DFT results

- CoCu (space group Pm-3m, #221): MACE-MPA-0 (machine-learned potential) heat of formation 0.29 eV/atom
- HfGeSi2O8 (space group I-4, #82): SevenNet-0 (machine-learned potential) heat of formation -2.48 eV/atom
- bismuth monophosphide (BiP) (space group P-6m2, #187): MACE-MPA-0 (machine-learned potential) heat of formation 0.24 eV/atom
- Y2FeAlO6 (space group P4/mmm, #123): PBE heat of formation -2.68 eV/atom
- SrCuSb (space group P63/mmc): PBEsol heat of formation -0.71 eV/atom
- ZrV4N5 (space group R-3m, #166): AM05 (remark: doubtful: it includes the strain energy of another functional's geometry) heat of formation -1.42 eV/atom
- MoReS4 (space group C2/m, #12): PBE+D3(BJ) heat of formation -0.71 eV/atom
- In2GaAlS6 (space group R3, #146): PBE (remark: doubtful: it includes the strain energy of another functional's geometry) heat of formation -0.63 eV/atom